With r²SCAN+rVV10, we obtain for a lone copper adatom at an A step on Cu(111) whose edge has germanium in every second site (remark: the added element's arrangement is assumed) an adsorption energy difference between the foot of the step and the terrace (step minus terrace, negative if the step is favored) of -0.676 eV. Calculations on a single Ru adatom at a square-microfaceted A step of Ru(0001) whose edge has Sn in every third site with RPBE (remark: the adatom is metastable, as it's lower once it enters or rearranges the surface; functionals disagree on its spin; the added element's arrangement is assumed) yield an adsorption energy difference between the foot of the step and the terrace (step minus terrace, negative if the step is favored) of -1.005 eV.